Relaxed structures from a DFT study of an interstitial N2 molecule in amorphous Ga-Zn oxide (Ga:Zn = 1:2)

They can include metastable forms and reference structures, such as a clean host or a free molecule. Learned potentials proposed many of the starting structures, and made any amorphous part.

A periodic cell (Ga24N2O84Zn48), relaxed in r2SCAN:
158
Lattice="12.6194 0 0 0 12.6194 0 0 0 12.6194" pbc="T T T"
O 3.126 0.008 0.063
O 3.15 3.27 0.243
O 8.494 12.206 0.223
Ga 9.972 0.65 0.292
Zn 2.045 1.684 0.307
Zn 11.869 10.379 0.286
Zn 3.534 7.536 0.374
O 1.747 8.572 0.383
O 6.78 9.449 0.42
Ga 2.522 10.817 0.388
N 9.185 4.205 0.524
N 9.664 5.178 0.689
Zn 7.685 7.691 0.858
Zn 4.815 0.517 0.986
Zn 8.444 10.433 0.972
O 12.096 3.758 1.074
O 2.289 6.043 1.09
O 9.481 8.606 1.058
Ga 6.039 3.656 1.419
Ga 5.217 9.755 1.369
O 11.807 7.117 1.531
Ga 3.136 4.53 1.627
Ga 1.089 7.314 1.611
O 0.877 1.146 1.74
O 4.923 5.074 1.848
O 10.36 1.48 1.892
O 5.394 2.031 1.995
Ga 12.066 2.209 2.08
O 4.496 8.21 2.099
O 11.916 9.884 2.088
Zn 11.51 5.243 2.245
O 2.248 10.891 2.21
O 5.265 11.442 2.16
Ga 10.764 8.531 2.435
O 7.482 3.869 2.541
O 7.409 6.989 2.672
O 8.172 10.423 2.897
Zn 1.633 12.614 3.029
Zn 5.408 6.492 3.113
Zn 0.926 9.828 3.111
O 2.822 3.644 3.183
Zn 6.899 11.887 3.153
O 8.012 0.727 3.263
Ga 8.066 5.379 3.435
O 1.547 7.773 3.38
Zn 4.214 2.344 3.51
O 9.886 5.357 3.463
Ga 9.751 1.151 3.682
Zn 8.056 8.586 3.655
O 3.381 0.652 3.797
Zn 7.343 2.407 3.815
O 0.119 5.322 3.754
Zn 4.08 11.476 3.819
O 11.99 2.603 3.856
Zn 3.482 8.391 3.853
Zn 1.079 3.638 3.99
O 10.058 8.76 4.115
O 10.693 12.31 4.177
Zn 9.542 10.833 4.252
Zn 10.706 3.944 4.496
O 9.199 2.561 4.837
O 6.775 5.444 4.79
Ga 0.787 6.67 4.794
O 4.454 7.009 4.832
O 6.58 8.861 4.808
O 3.369 10.042 4.845
O 0.396 9.666 4.908
O 1.251 12.139 4.948
O 5.752 2.292 4.992
O 5.832 11.842 5.007
Zn 2.295 1.062 5.46
Zn 12.007 12.298 5.55
O 1.659 2.846 5.685
Zn 6.243 7.164 5.695
Zn 11.389 9.039 5.674
Ga 1.817 10.343 5.804
Ga 6.686 10.365 5.8
O 2.003 5.879 5.913
O 8.474 10.806 5.917
Ga 5.489 0.759 6.025
Zn 6.158 3.991 5.974
O 12.179 7.31 6.084
Zn 2.795 4.234 6.316
O 11.113 4.054 6.411
Zn 3.42 7.075 6.547
Zn 12.594 2.814 6.737
O 11.144 10.726 6.707
O 3.773 0.888 6.764
Zn 9.343 3.212 6.791
O 12.122 0.986 6.934
Zn 11.308 5.86 7.032
O 2.173 8.57 7.038
O 4.483 3.83 7.125
O 7.641 4.072 7.236
O 7.21 7.19 7.371
O 6.204 9.98 7.518
Ga 9.445 10.681 7.48
O 1.681 11.055 7.536
O 6.272 0.562 7.689
Ga 0.717 7.863 8.03
Ga 7.913 5.649 8.124
Zn 2.921 12.358 8.098
O 9.75 5.875 8.249
Zn 10.916 0.649 8.321
Zn 4.025 2.288 8.287
O 4.118 6.596 8.262
Zn 12.466 10.926 8.261
Zn 7.993 0.804 8.404
O 0.997 3.215 8.407
Ga 7.235 8.727 8.428
O 9.598 2.146 8.453
O 0.061 6.194 8.484
O 9.03 9.212 8.546
O 12.076 9.064 8.607
Zn 2.862 9.655 8.633
O 9.381 12.127 8.571
Zn 5.013 4.97 8.651
Zn 5.765 11.497 8.654
O 3.928 11.12 9.345
Zn 1.05 1.618 9.426
Ga 0.709 4.732 9.38
O 2.953 1.121 9.473
O 12.476 12.518 9.482
O 6.654 5.567 9.596
O 1.872 8.335 9.687
Zn 10.553 8.597 9.702
O 4.759 3.298 9.913
Ga 10.391 5.462 9.942
Zn 3.091 6.844 9.877
O 6.28 8.522 9.979
Ga 9.231 2.521 10.222
O 6.751 11.222 10.243
O 7.567 1.662 10.282
O 2.216 5.147 10.27
O 9.028 4.297 10.406
O 11.825 4.412 10.435
Ga 6.01 6.94 10.784
O 10.103 7.024 10.783
Zn 3.83 12.535 10.819
Ga 5.95 2.36 10.973
Zn 3.357 3.995 11.157
Zn 0.9 8.96 11.2
Zn 5.795 9.937 11.236
Ga 0.086 12.505 11.319
O 0.675 1.672 11.435
Zn 7.529 4.858 11.365
O 4.308 6.782 11.408
Zn 7.331 12.544 11.391
O 11.614 9.119 11.476
O 10.284 1.926 11.584
O 5.45 0.747 11.691
O 1.107 10.981 11.788
Zn 11.905 3.113 11.875
O 7.164 6.532 12.137
O 6.449 3.556 12.256
Zn 10.757 7.651 12.425
O 4.145 9.981 12.453
O 11.345 12.147 12.464

A periodic cell (Ga24N2O84Zn48), relaxed in HSE06:
158
Lattice="12.6194 0 0 0 12.6194 0 0 0 12.6194" pbc="T T T"
O 3.132 0.036 0.055
O 3.138 3.282 0.242
O 8.509 12.197 0.205
Ga 9.981 0.642 0.284
Zn 2.033 1.697 0.307
Zn 11.884 10.384 0.285
Zn 3.517 7.517 0.387
O 1.733 8.534 0.392
O 6.766 9.451 0.429
Ga 2.534 10.865 0.388
N 9.215 4.057 0.618
N 9.544 5.095 0.667
Zn 7.675 7.691 0.859
Zn 4.83 0.517 0.98
Zn 8.435 10.432 0.968
O 12.069 3.746 1.065
O 2.282 6.027 1.108
O 9.473 8.602 1.054
Ga 6.034 3.665 1.422
Ga 5.199 9.761 1.365
O 11.79 7.105 1.527
Ga 3.137 4.521 1.639
Ga 1.073 7.288 1.617
O 0.883 1.167 1.754
O 4.917 5.076 1.85
O 10.369 1.452 1.889
O 5.384 2.043 1.984
Ga 12.057 2.207 2.077
O 4.49 8.219 2.096
O 11.911 9.868 2.078
Zn 11.508 5.232 2.248
O 2.231 10.904 2.198
O 5.263 11.441 2.163
Ga 10.758 8.524 2.422
O 7.455 3.878 2.561
O 7.408 6.987 2.675
O 8.173 10.424 2.892
Zn 1.64 0.001 3.03
Zn 5.404 6.498 3.115
Zn 0.921 9.814 3.095
O 8.003 0.731 3.233
O 2.835 3.64 3.193
Zn 6.902 11.877 3.165
Ga 8.063 5.382 3.439
O 1.536 7.778 3.373
Zn 4.223 2.335 3.508
O 9.879 5.333 3.455
Zn 8.059 8.588 3.65
Ga 9.736 1.136 3.669
O 0.154 5.327 3.714
O 3.384 0.651 3.809
Zn 7.346 2.401 3.813
O 11.991 2.617 3.842
Zn 4.09 11.481 3.828
Zn 3.474 8.387 3.853
Zn 1.082 3.639 3.989
O 10.058 8.76 4.098
O 10.678 12.309 4.178
Zn 9.547 10.818 4.25
Zn 10.687 3.92 4.497
O 9.195 2.537 4.835
O 6.789 5.448 4.801
Ga 0.783 6.663 4.783
O 4.465 7.026 4.838
O 6.601 8.866 4.819
O 3.353 10.048 4.834
O 0.399 9.684 4.901
O 1.246 12.157 4.95
O 5.764 2.284 5
O 5.841 11.838 5.016
Zn 2.302 1.07 5.464
Zn 11.997 12.307 5.545
O 1.653 2.849 5.692
Zn 6.261 7.169 5.692
Zn 11.405 9.028 5.665
Ga 1.809 10.374 5.786
Ga 6.7 10.365 5.807
O 2.018 5.884 5.883
O 8.481 10.807 5.918
Ga 5.496 0.755 6.029
Zn 6.164 3.988 5.976
O 12.145 7.282 6.025
Zn 2.797 4.238 6.298
O 11.105 4.057 6.405
Zn 3.409 7.081 6.552
Zn 12.586 2.81 6.742
O 11.146 10.716 6.706
O 3.784 0.887 6.764
Zn 9.347 3.214 6.798
O 12.096 0.987 6.933
Zn 11.305 5.866 7.03
O 4.481 3.832 7.125
O 2.166 8.566 7.056
O 7.644 4.077 7.238
O 7.222 7.192 7.379
O 6.219 9.976 7.518
Ga 9.452 10.683 7.476
O 1.695 11.06 7.524
O 6.278 0.551 7.685
Ga 7.917 5.652 8.12
Ga 0.743 7.878 8.084
Zn 2.937 12.359 8.097
Zn 12.478 10.928 8.244
Zn 10.91 0.652 8.335
Zn 4.041 2.289 8.288
O 9.75 5.856 8.26
O 4.118 6.594 8.264
Zn 7.993 0.81 8.409
O 0.959 3.218 8.423
Ga 7.248 8.727 8.429
O 9.588 2.148 8.464
O 0.084 6.201 8.46
O 9.034 9.222 8.545
Zn 5.014 4.969 8.648
O 12.084 9.069 8.609
Zn 2.866 9.662 8.626
O 9.377 12.127 8.559
Zn 5.776 11.483 8.657
O 3.932 11.13 9.337
Zn 1.054 1.624 9.436
Ga 0.701 4.743 9.379
O 2.954 1.129 9.464
O 12.479 12.516 9.48
O 6.656 5.572 9.591
O 1.883 8.346 9.703
Zn 10.559 8.615 9.708
O 4.764 3.299 9.926
Zn 3.092 6.84 9.879
Ga 10.38 5.465 9.957
O 6.29 8.523 9.975
Ga 9.226 2.524 10.228
O 7.564 1.674 10.286
O 2.213 5.144 10.26
O 6.744 11.229 10.257
O 9.04 4.294 10.444
O 11.828 4.442 10.445
Ga 6.004 6.945 10.772
O 10.11 7.034 10.775
Zn 3.842 12.553 10.811
Ga 5.957 2.373 10.987
Zn 3.353 4.002 11.158
Zn 0.916 8.957 11.231
Zn 5.816 9.926 11.246
Ga 0.086 12.502 11.311
O 0.67 1.666 11.434
Zn 7.524 4.879 11.361
O 4.309 6.802 11.406
Zn 7.337 12.556 11.386
O 11.624 9.12 11.48
O 10.288 1.908 11.569
O 5.46 0.76 11.691
O 1.116 10.99 11.798
Zn 11.897 3.116 11.862
O 7.155 6.549 12.125
O 6.471 3.561 12.266
Zn 10.753 7.659 12.42
O 4.138 10.013 12.457
O 11.353 12.145 12.455
